DFT results

ordered MgSe0.5Te0.5 (R-3m), (11-20) surface, 8.0 Å slab by DFT-r2SCAN -> ionization potential (IP) 5.21 eV